First-principles data

monoclinic zirconium(IV) oxide (space group P2_1/c), C-Y pair (C_{O}–Y_{Zr}), charge 0, spin 1/2, on the O site with 3 Zr at a mean 2.09 Å, about C1 symmetry, nucleus: Zr with 6 O at 2.09 to 2.31 Å and 1 C at 2.25 Å, 2.25 Å from the atom with the most spin
functional: DD-PBE0 on HSE06 geometries
remark: the isotropic part lacks core polarization
⁹¹Zr dipolar hyperfine term T (A∥ = a_iso + 2T): -1.35 MHz

HfZrO4 (space group Pc), La on Hf's site, polar orthorhombic phase, Hf and Zr in alternate (001) planes, charge +1, spin 1, about C1 symmetry, nucleus: Zr with 7 O at 2.03 to 2.28 Å, 8.3 Å from the atom with the most spin
functional: DD-PBE0 on HSE06 geometries
remark: a lower, rearranged state exists; the defect's images may have set the spin's place; the isotropic part lacks core polarization
⁹¹Zr dipolar hyperfine term T (A∥ = a_iso + 2T): -2.83 MHz

alpha-quartz silicon(IV) oxide, Zr-O pair (Zr_{Si}–O_{i}), charge -1, spin 1/2, about C1 symmetry, nucleus: Zr with 5 O at 1.95 to 2.06 Å, part of the defect, 2.06 Å from the atom with the most spin
functional: DD-PBE0 on HSE06 geometries
remark: the isotropic part lacks core polarization
⁹¹Zr dipolar hyperfine term T (A∥ = a_iso + 2T): 0.91 MHz

ZrSiO4 (space group I41/amd), Al on Si's site next to a vacancy of O, charge +2, spin 1/2, about C1 symmetry, nucleus: Zr with 8 O at 2.11 to 2.31 Å, 2.18 Å from the atom with the most spin
functional: DFT-HSE06
remark: the isotropic part lacks core polarization
⁹¹Zr dipolar hyperfine term T (A∥ = a_iso + 2T): -0.83 MHz

α-Al2O3 (space group R-3c), Zr on Al's site next to Zr on Al's site, charge -1, spin 1/2, about Ci symmetry, nucleus: Zr with 6 O at 2.07 to 2.23 Å, part of the defect and with the most spin, mean of 2 alike
functional: r2SCAN on HSE06 geometries
remark: hardly checked against measurements for such a metal; the orbital term is left out, and may be large; the isotropic part lacks core polarization; in a test radical the isotropic part was over 25% off the all-electron value
⁹¹Zr dipolar hyperfine term T (A∥ = a_iso + 2T): 9.84 MHz

m-hafnium(IV) oxide, Nb-Zr pair (Nb_{Hf}–Zr_{Hf}), charge 0, spin 1/2, about C1 symmetry, nucleus: Zr with 7 O at 2.04 to 2.27 Å, part of the defect, 3.92 Å from the atom with the most spin
functional: r2SCAN on HSE06 geometries
remark: hardly checked against measurements for such a metal; the isotropic part lacks core polarization; in a test radical the isotropic part was over 25% off the all-electron value
⁹¹Zr dipolar hyperfine term T (A∥ = a_iso + 2T): -0.62 MHz

beta-Ga2O3 (space group C2/m), Li on Ga's site next to Zr on Ga's site, charge +1, spin 1, on the Ga site with 4 O at a mean 1.84 Å and the Ga site with 6 O at a mean 2.00 Å, about C1 symmetry, nucleus: Zr with 6 O at 2.03 to 2.17 Å, part of the defect, 4.85 Å from the atom with the most spin
functional: PBEsol on HSE06 geometries
remark: the isotropic part lacks core polarization
⁹¹Zr dipolar hyperfine term T (A∥ = a_iso + 2T): -0.05 MHz